First-principles data

HfSnMoS6, atomically thin sheet by AM05 → highest Γ-point phonon frequency of the simulation cell 341.4 cm⁻¹